First-principles data

At the RPBE at r2SCAN's lattice level, the V_{Te}–P_{Te} center in ZnTe (charge state +1, Cs symmetry) shows a mean bond length d_P–Zn from the defect P to its 4 nearest Zn atoms (64-atom host supercell, 1×1×1 k-mesh) of 2.317 Å.
At the RPBE at r2SCAN's lattice level, P_{O} in ZnO (charge state 0, Cs symmetry) (remark: may depend on the cell's size and k-points) shows a mean separation of the defect's phosphorus atom from 4 neighbouring zinc atoms of 2.242 Å.